DFT results

1. In-Ga-O in the amorphous phase (In:Ga at. ratio 3:1), O atom (bonded to 2 In and 1 Ga at 1.86 to 2.24 Å), sample 5, generated by quenching, no defect introduced: r2SCAN with semicore states (remark: such values missed their lab check; a learned potential made the glass; the sign means little, as η is near 1) C_Q (e²qQ/h) of ¹⁷O -4.32 MHz
2. a-InGaZnO (In:Ga:Zn = 1:1:2), O atom (bonded to 1 In, 1 Ga and 2 Zn; to 1 In, 1 Ga and 1 Zn without the defect; 3.77 Å from the defect) at interstitial H (charge -1; as a hydroxyl; nearest metals Zn at 2.5 Å, Zn at 2.6 Å, Zn at 2.6 Å, Zn at 2.6 Å and In at 2.7 Å): r²SCAN (remark: such values missed their lab check; a learned potential made the glass; it may ionize in a larger cell; metals trap two of the electrons, and in HSE06 such forms are almost never as stable as charge +1; includes a lasting rearrangement of the glass; the sign means little, as η is near 1) C_Q (e²qQ/h) of ¹⁷O -2.31 MHz, electric-field-gradient (EFG) asymmetry η 0.91
3. a-Ga2O3, O atom (bonded to 3 Ga at 1.89 to 1.99 Å), sample 7, generated by quenching, no defect introduced: LAK on r2SCAN geometries (remark: such values missed their lab check; a learned potential made the glass) C_Q (e²qQ/h) of ¹⁷O 2.15 MHz
4. amorphous In-Zn oxide (In:Zn = 2:1), O atom (bonded to 3 In; 3.34 Å from the defect) at an O vacancy with one H 3.1 Å away (charge -1; as H on metal; the missing O was bonded to 3 In; the metals nearest to the vacant site are In at 1.5 Å, In at 2.1 Å, In at 2.4 Å, Zn at 2.4 Å and In at 3.6 Å): HSE06 on r2SCAN geometries (remark: such values missed their lab check; a learned potential made the glass; it may ionize in a larger cell; metals trap two of the electrons, and in HSE06 such forms are almost never as stable as charge +1; includes a lasting rearrangement of the glass) C_Q (e²qQ/h) of ¹⁷O 4.12 MHz
5. amorphous Ga-Zn oxide (Ga:Zn = 1:5), O atom (bonded to 1 Ga and 2 Zn at 1.83 to 1.98 Å) (the lower in coupling of 2 such), defect-free, quenched sample 5: r2SCAN with semicore states (remark: such values missed their lab check; a learned potential made the glass) C_Q (e²qQ/h) of ¹⁷O -4.94 MHz
6. Ga-Zn-O in the amorphous phase (Ga:Zn at. ratio 2:1), O atom (bonded to 2 Ga and 1 Zn; to 2 Ga without the defect; 3.97 Å from the defect) at interstitial H (charge +1; as a hydroxyl; nearest metals Ga at 2.3 Å, Zn at 2.6 Å, Zn at 2.6 Å, Ga at 3.1 Å and Zn at 3.1 Å): HSE06 on r2SCAN geometries (remark: such values missed their lab check; a learned potential made the glass) C_Q (e²qQ/h) of ¹⁷O 5.50 MHz
7. amorphous In-Ga-Zn oxide (In:Ga:Zn = 3:1:1), O atom (bonded to 3 In and 1 Zn; 2.58 Å from the defect) at an O vacancy (charge +2; the missing O was bonded to 2 In, 1 Ga and 1 Zn; nearest metals Zn at 2.3 Å, In at 2.5 Å, In at 2.7 Å, Ga at 2.9 Å and In at 3.1 Å): LAK on r2SCAN geometries (remark: such values missed their lab check; a learned potential made the glass) C_Q (e²qQ/h) of ¹⁷O 3.36 MHz
8. amorphous In-Ga-Zn oxide (In:Ga:Zn = 1:4:1), O atom (bonded to 3 Ga; 3.08 Å from the defect) at interstitial H (charge -1; as H on metal; nearest metals Zn at 1.6 Å, Ga at 1.8 Å, Ga at 2.4 Å, Ga at 2.8 Å and Ga at 2.9 Å): LAK on r2SCAN geometries (remark: such values missed their lab check; a learned potential made the glass; usually not the lowest form at this charge; includes a lasting rearrangement of the glass) C_Q (e²qQ/h) of ¹⁷O 6.16 MHz
9. a-InGaZnO (In:Ga:Zn = 3:2:1), O atom (bonded to 1 In and 2 Ga; 2.39 Å from the defect) at an O vacancy (charge +2; the missing O was bonded to 1 In and 2 Ga; nearest metals Ga at 1.7 Å, In at 2.3 Å, Ga at 2.9 Å, Ga at 3.0 Å and In at 3.5 Å): r²SCAN (remark: such values missed their lab check; a learned potential made the glass) C_Q (e²qQ/h) of ¹⁷O 4.95 MHz, electric-field-gradient (EFG) asymmetry η 0.53
10. a-InGaZnO (In:Ga:Zn = 5:1:6), O atom (bonded to 4 In; 2.27 Å from the defect) at an O vacancy (charge +2; the missing O was bonded to 3 In; nearest metals In at 2.1 Å, In at 2.3 Å, In at 2.4 Å, In at 3.0 Å and In at 3.2 Å): LAK on r2SCAN geometries (remark: such values missed their lab check; a learned potential made the glass; the sign means little, as η is near 1) C_Q (e²qQ/h) of ¹⁷O 1.54 MHz
11. In-Ga-O in the amorphous phase (In:Ga at. ratio 1:1), O atom (bonded to 2 In and 1 Ga at 1.81 to 2.17 Å) (the higher in coupling of 2 such), sample 7, generated by quenching, no defect introduced: r2SCAN with semicore states (remark: such values missed their lab check; a learned potential made the glass) C_Q (e²qQ/h) of ¹⁷O 5.42 MHz
12. Ga-Zn-O in the amorphous phase (Ga:Zn at. ratio 1:2), O atom (bonded to 4 Zn at 1.90 to 2.04 Å), sample 4, generated by quenching, no defect introduced: r2SCAN with semicore states (remark: such values missed their lab check; a learned potential made the glass) C_Q (e²qQ/h) of ¹⁷O 1.87 MHz
13. a-InGaZnO (In:Ga:Zn = 1:3:2), O atom (bonded to 2 Ga and 2 Zn; 3.32 Å from the defect) at an O vacancy (charge +2; the missing O was bonded to 1 In, 1 Ga and 2 Zn; nearest metals Ga at 2.0 Å, Zn at 2.1 Å, Zn at 2.5 Å, In at 2.7 Å and Ga at 3.5 Å): r²SCAN (remark: such values missed their lab check; a learned potential made the glass; includes a lasting rearrangement of the glass) C_Q (e²qQ/h) of ¹⁷O 2.34 MHz, electric-field-gradient (EFG) asymmetry η 0.35
14. Ga-Zn-O in the amorphous phase (Ga:Zn at. ratio 1:1), O atom (bonded to 1 Ga and 3 Zn; to 1 Ga and 2 Zn without the defect; 3.30 Å from the defect) at interstitial H (charge -1; as a hydroxyl; nearest metals Zn at 2.4 Å, Zn at 2.4 Å, Zn at 2.5 Å, Zn at 2.6 Å and Ga at 2.7 Å): HSE06 on r2SCAN geometries (remark: such values missed their lab check; a learned potential made the glass; metals trap two of the electrons; includes a lasting rearrangement of the glass) C_Q (e²qQ/h) of ¹⁷O -2.70 MHz
15. In-Ga-O in the amorphous phase (In:Ga at. ratio 1:5), O atom (bonded to 3 Ga; 2.84 Å from the defect) at an O vacancy (charge +2; the missing O was bonded to 3 Ga; nearest metals Ga at 2.0 Å, Ga at 2.0 Å, Ga at 2.3 Å, Ga at 2.8 Å and Ga at 3.0 Å): r²SCAN (remark: such values missed their lab check; a learned potential made the glass) C_Q (e²qQ/h) of ¹⁷O 5.73 MHz, electric-field-gradient (EFG) asymmetry η 0.18
16. amorphous In-Ga oxide (In:Ga = 1:2), O atom (bonded to 1 In and 2 Ga; 3.00 Å from the defect) at an O vacancy (charge 0; the missing O was bonded to 2 In and 1 Ga; nearest metals In at 1.8 Å, Ga at 1.8 Å, In at 2.5 Å, Ga at 3.6 Å and Ga at 3.6 Å): HSE06 on r2SCAN geometries (remark: such values missed their lab check; a learned potential made the glass) C_Q (e²qQ/h) of ¹⁷O 6.56 MHz